HfNi$_{4}$Al$_{3}$ (No. 123)
functional: r²SCAN
states at the Fermi level: 0.47 per eV per atom

Ta$_{3}$W$_{4}$ (No. 139)
functional: r²SCAN
states at the Fermi level: 0.51 per eV per atom

YMgCu (No. 63)
functional: r²SCAN
states at the Fermi level: 0.66 per eV per atom

YMn2GeN (Cmcm)
functional: r²SCAN
states at the Fermi level: 0.39 per eV per atom

Y$_{2}$CoPtAl$_{4}$ (No. 38)
functional: r²SCAN
states at the Fermi level: 0.59 per eV per atom

CaAu$_{10}$In (No. 47)
functional: r²SCAN
states at the Fermi level: 0.33 per eV per atom

Y$_{2}$Ir$_{4}$GaSn$_{3}$ (No. 115)
functional: r²SCAN
states at the Fermi level: 0.62 per eV per atom

Pd$_{3}$Zn$_{2}$Al (No. 65)
functional: r²SCAN
states at the Fermi level: 0.36 per eV per atom

FrInTe (Cmcm)
functional: r2SCAN+rVV10
states at the Fermi level: 0.040 per eV per atom

NbCr4Al (F-43m)
functional: r²SCAN
states at the Fermi level: 0.42 per eV per atom

SrCu$_{5}$Ga$_{7}$ (No. 44)
functional: r²SCAN
states at the Fermi level: 0.27 per eV per atom

Pd$_{8}$Au$_{2}$Te (No. 71)
functional: r²SCAN
states at the Fermi level: 0.45 per eV per atom

Zr$_{4}$InC$_{2}$P (No. 187)
functional: r²SCAN
states at the Fermi level: 0.38 per eV per atom

Li2Tl (Cmcm)
functional: r²SCAN
states at the Fermi level: 0.27 per eV per atom

RhPd$_{2}$AgIn$_{4}$ (No. 166)
functional: r²SCAN
states at the Fermi level: 0.42 per eV per atom

Ca3LaPt8 (P3m1)
functional: r²SCAN
states at the Fermi level: 0.57 per eV per atom

Dy$_{2}$PdGe$_{6}$ (No. 64)
functional: r²SCAN
states at the Fermi level: 0.18 per eV per atom

ScZr$_{2}$Rh$_{2}$ (No. 63)
functional: r²SCAN
states at the Fermi level: 0.57 per eV per atom

La$_{5}$CoPb$_{3}$ (No. 193)
functional: r²SCAN
states at the Fermi level: 0.47 per eV per atom

Mg$_{2}$Rh$_{3}$Te (No. 164)
functional: r²SCAN
states at the Fermi level: 0.53 per eV per atom

Sr$_{6}$Ge$_{5}$N$_{2}$ (No. 59)
functional: r²SCAN
states at the Fermi level: 0.11 per eV per atom

BaCoIn$_{6}$ (No. 123)
functional: r²SCAN
states at the Fermi level: 0.27 per eV per atom

Pt2GeSi (Pmc21)
functional: r²SCAN
states at the Fermi level: 0.22 per eV per atom

Mn$_{3}$CoB$_{4}$ (No. 6)
functional: r²SCAN
states at the Fermi level: 0.32 per eV per atom

In$_{3}$Si$_{23}$ (No. 223)
functional: r²SCAN
states at the Fermi level: 0.21 per eV per atom

Sc$_{4}$Fe$_{7}$Ge$_{6}$ (No. 229)
functional: r²SCAN
states at the Fermi level: 0.60 per eV per atom

Ca2Zn6Al (P-3m1)
functional: r²SCAN
states at the Fermi level: 0.37 per eV per atom

Ca$_{3}$Ni$_{6}$Pd$_{2}$Pt (No. 166)
functional: r²SCAN
states at the Fermi level: 0.57 per eV per atom

Ba$_{3}$ZnIn$_{2}$ (No. 65)
functional: r²SCAN
states at the Fermi level: 0.78 per eV per atom

Ca$_{2}$Co$_{2}$GaC (No. 71)
functional: r²SCAN
states at the Fermi level: 0.44 per eV per atom

ZrTi$_{2}$AuC (No. 123)
functional: r²SCAN
states at the Fermi level: 0.40 per eV per atom

Sr$_{4}$MnFe$_{3}$O$_{12}$ (No. 229)
functional: r2SCAN+U
states at the Fermi level: 0.16 per eV per atom